DFT results

[PBEsol] Sc3MgIn4 [I4/mmm]: compression modulus = 69 GPa